According to PW91, 3C-carborundum (space group F-43m) has an energy per atom referenced to the R3m structure of -0.79 meV atom⁻¹.